Calculated properties

RuCr<sub>7</sub>N<sub>16</sub> (P-6m2, #187) by r2SCAN (remark: the magnetic order is undecided) → largest site-resolved magnetic moment 1.19 Bohr magnetons, magnetisation μ<sub>0M</sub> 0.05 T, unsigned degree of spin polarisation at E<sub>F</sub> 1 %